First-principles data

* CdMn2SSe2 (Imm2): PBEsol+SOC (remark: not the ground state) magnetic moment 1.7 Bohr magnetons per atom
* 4Ha-tantalum diselenide, +4.5% isotropic strain within the (0001) plane: rev-vdW-DF2 electronic density of states near the Fermi level (within about 0.4 eV) 0.731 states/eV per atom, strain energy Es 50.08 meV per atom, direction-averaged in-plane stress σip (positive for tension) 7.763 GPa
* monoclinic ReSSe5W2 (Cm, #8), under biaxial strain of +3% in the (001) plane, other dimensions fixed: mBEEF calculated bandgap energy 0.0 eV
* hexagonal Pd2Te (P63/mmc, #194): DFT (PBEsol) bulk modulus K 131 GPa
* tetragonal Cu2Pd3W (P4/mmm, #123), -2% isotropic strain within the (001) plane: DFT (PBEsol) electronic density of states near the Fermi level (within about 0.2 eV) 0.610 states/eV per atom, direction-averaged in-plane stress σip (positive for tension) -4.947 GPa
* CuBSSe (Cc), at 12 GPa: DFT (r2SCAN) direction-averaged hole mass mh (harmonic mean) 0.359 m₀
* monoclinic PtS4Ti (P2/m, #10): vdW-DF-C09 (remark: doubtful) average electron effective mass 0.47 m₀
* Ca6Sc2O (Fm-3m): HISS Poisson's ratio from the Hill-averaged bulk and shear moduli 0.315